Computed values

We ran r2SCAN+U on Ni6TeO8 (space group Fm-3m) and found that its crystal density is 6.50 g cm⁻³ and its decomposition energy (negative if stable) is 234 meV atom⁻¹.
We ran r2SCAN meta-GGA on Tl2Ba2Cu3F12 (space group Pn-3) and found that its E_f is -2.60 eV atom⁻¹.
When CsCuP2S6 (space group I4/mcm) (no spin) is calculated with r2SCAN meta-GGA, the calculated lowest direct bandgap is 1.21 eV.
When the (10-14) surface of CrBO3 (space group R-3c) (on: cation) is calculated with r2SCAN+U, the H2O adsorption energy at a metal or metalloid cation site is -1.48 eV, the NH3 adsorption energy at a metal or metalloid cation site is -1.73 eV and the E_ads(H2O) − E_ads(NH3) on a metal or metalloid ion is 0.25 eV.